Calculated properties

At the DFT-r2SCAN level, the (110) surface plane of scandium dodecaboride (Fm-3m, no. 225) shows an E_vac − EF of 4.0 eV.
According to DFT-r2SCAN, the (0001) surface of Ti6Ga2O (P-3m1) has an E_vac − EF of 4.2 eV.
At the r²SCAN+rVV10 level, the (113) surface plane of LaScAu (P4/nmm, no. 129) shows an E_vac − EF of 3.2 eV.
At the DFT-r2SCAN level, the (10-1) surface plane of Zr2NiP (P21/m, no. 11) (ISPIN = 1) shows an E_vac − EF of 3.0 eV.
According to r²SCAN+rVV10, the (111) surface plane of La2ScSi2 (P4/mbm, no. 127) has an E_vac − EF of 3.5 eV.
According to r²SCAN+rVV10, the (100) surface of ScZr2In (I4/mmm) has an E_vac − EF of 3.7 eV.
According to r²SCAN+rVV10, the (112) surface plane of NbW (Cmmm, no. 65) has an E_vac − EF of 4.3 eV.
At the DFT-r2SCAN level, the (20-25) surface of Zr2PtAl3 (R-3m) shows an E_vac − EF of 4.0 eV.
According to DFT-r2SCAN, the (10-1) surface of Pa3Pd7P4 (C2/m) has an E_vac − EF of 4.3 eV.
At the DFT-r2SCAN level, the (010) surface plane of W2OsB2 (Pnnm, no. 58) shows an E_vac − EF of 5.1 eV.
According to DFT-r2SCAN, the (201) surface plane of MgPtIn (Pnma, no. 62) has an E_vac − EF of 3.9 eV.
At the DFT-r2SCAN level, the (111) surface of TaNi (Cmcm) (no spin) shows an E_vac − EF of 4.5 eV.